First-principles data

## calcium zinc telluride (CaZn5Te6) [P-31m]
DFT-r2SCAN results
remark: doubtful: the cell and its end members may not have kept one structure
ΔH_mix relative to CaTe (P63/mmc) and ZnTe (P63/mmc): 43.42 meV atom⁻¹